Simulation summary

Task: estimate the r²SCAN result for KScS4 (P4/nbm).
Answer: field gradient Vzz (K) -1.75 ×10²¹ V/m², field gradient's asymmetry (K) 0.00, quadrupole coupling size (K) 2.55 MHz, highest NQR line (K) 1.27 MHz, field gradient Vzz (Sc) 1.20 ×10²¹ V/m² and field gradient's asymmetry (Sc) 0.00

Task: estimate the r²SCAN+rVV10 result for GeAs2Te4 (R-3m).
Answer: field gradient Vzz (Ge) 0.81 ×10²¹ V/m², field gradient's asymmetry (Ge) 0.00, quadrupole coupling size (Ge) 3.85 MHz, highest NQR line (Ge) 0.642 MHz, field gradient Vzz (As) 0.28 ×10²¹ V/m² and field gradient's asymmetry (As) 0.00

Task: estimate the r²SCAN result for La2Cu4AuSi3 (P-4m2).
Answer: field gradient Vzz (La) -3.64 ×10²¹ V/m², field gradient's asymmetry (La) 0.76, quadrupole coupling size (La) 18.1 MHz and highest NQR line (La) 3.64 MHz

Task: estimate the r²SCAN result for La3Au3Zn (C2/m).
Answer: field gradient Vzz (Zn) 5.07 ×10²¹ V/m², field gradient's asymmetry (Zn) 0.28, quadrupole coupling size (Zn) 15.0 MHz and highest NQR line (Zn) 4.42 MHz

Task: estimate the r²SCAN+rVV10 result for Rb2TlBaBr5 (Cmc21).
Answer: field gradient Vzz (Tl) -13.2 ×10²¹ V/m², field gradient's asymmetry (Tl) 0.30, field gradient Vzz (Ba) 4.01 ×10²¹ V/m², field gradient's asymmetry (Ba) 0.46, quadrupole coupling size (Ba) 22.9 MHz and highest NQR line (Ba) 11.9 MHz

Task: estimate the r²SCAN+U+rVV10 result for CoCrI6 (C2/c).
Answer: field gradient Vzz (Co) 8.36 ×10²¹ V/m², field gradient's asymmetry (Co) 0.06, quadrupole coupling size (Co) 84.9 MHz, highest NQR line (Co) 18.2 MHz, field gradient Vzz (Cr) 0.15 ×10²¹ V/m² and field gradient's asymmetry (Cr) 0.50

Q: What does r²SCAN give for Ca2LaAg3 (P4/mmm)?
A: The field gradient Vzz (Ca) is 0.22 ×10²¹ V/m², the field gradient's asymmetry (Ca) is 0.00, the quadrupole coupling size (Ca) is 0.218 MHz, the highest NQR line (Ca) is 0.047 MHz, the field gradient Vzz (La) is -5.54 ×10²¹ V/m² and the field gradient's asymmetry (La) is 0.00.

Q: What does r²SCAN+rVV10 give for C2HCuN4O2 (P212121)?
A: The field gradient Vzz (Cu) is 11.8 ×10²¹ V/m², the field gradient's asymmetry (Cu) is 0.07, the quadrupole coupling size (Cu) is 62.7 MHz, the highest NQR line (Cu) is 31.4 MHz, the field gradient Vzz (H) is 2.89 ×10²¹ V/m² and the field gradient's asymmetry (H) is 0.07.

Task: estimate the r²SCAN+rVV10 result for tetragonal pentaerythritol (C5H12O4).
Answer: field gradient Vzz (O) -16.0 ×10²¹ V/m², field gradient's asymmetry (O) 0.93, quadrupole coupling size (O) 9.93 MHz and highest NQR line (O) 2.66 MHz

Task: estimate the r²SCAN result for Ti5Al (Cmmm).
Answer: field gradient Vzz (Al) 0.74 ×10²¹ V/m², field gradient's asymmetry (Al) 0.06, quadrupole coupling size (Al) 2.61 MHz and highest NQR line (Al) 0.782 MHz

Task: estimate the r²SCAN result for BaMgGa2 (P21/m).
Answer: field gradient Vzz (Ba) -5.44 ×10²¹ V/m², field gradient's asymmetry (Ba) 0.33, quadrupole coupling size (Ba) 31.0 MHz, highest NQR line (Ba) 15.8 MHz, field gradient Vzz (Mg) 1.66 ×10²¹ V/m² and field gradient's asymmetry (Mg) 0.67

Q: What does r²SCAN+rVV10 give for GdInBr6 (C2)?
A: The field gradient Vzz (Gd) is 2.90 ×10²¹ V/m², the field gradient's asymmetry (Gd) is 0.32, the quadrupole coupling size (Gd) is 89.1 MHz, the highest NQR line (Gd) is 45.3 MHz, the field gradient Vzz (In) is -0.86 ×10²¹ V/m² and the field gradient's asymmetry (In) is 0.37.